First-principles data

Nb2Ru3Sn2 (space group R3m), +0.75% shear strain between [1-100] and [11-20]
functional: r²SCAN
calculated smallest direct gap: 0.920 eV